Crystal & Space group & Functional & Remark & Result \\
\hline
Ba2SnN2 & Cmce, orthorhombic & r2SCAN & - & ρλ product along the least favorable axis 912 ×10⁻¹⁶ Ω m² \\
LaY2Ir7Cu2 & R-3m & r2SCAN & - & Ir–Cu nearest-neighbor distance 2.59 Å; NN Ir–Ir separation 2.62 Å; Y–Ir nearest-neighbor distance 3.04 Å; La–Cu nearest-neighbor distance 3.08 Å \\
Tb3CuSnS7 & P63, hexagonal & r2SCAN & 4f levels left out & band gap pressure coefficient 29.4 meV/GPa; computed band gap volume deformation potential -1.88 eV; computed change in the smallest direct energy gap per unit volumetric strain -1.88 eV; inverse volume compressibility 63.9 GPa \\
Hf5Sn2C3 & R-3m & r2SCAN & - & electronic density of states at the Fermi level N(EF) 0.25 per eV per atom \\
BaSc2Se4 & Cmcm, orthorhombic & r2SCAN+rVV10 & - & energy above hull (E_hull) 38 meV atom⁻¹; cohesive energy 5.17 eV/atom; crystal density 5.03 g/cm3 \\
KSeCN & P21/c & r2SCAN+rVV10 shifted to the HSE06 gap & - & real part of the refractive index at 589 nm with the electric field 43° off the a axis 1.64; refractive index (589 nm, 30° from c) 1.92; index of refraction for b-polarized light (589 nm) 1.99 \\
Fe4Rh3Pt2 & C2/m, monoclinic & r2SCAN & - & saturation magnetization 1.55 T; P(EF) -54 % \\
MgHfIrGa & F-43m, cubic & r2SCAN & - & modulus of rigidity 44.1 GPa; E 120 GPa; transverse contraction ratio 0.36; crystal density 11.6 g/cm3; inverse volume compressibility 144 GPa; universal anisotropy factor AU 3.1 \\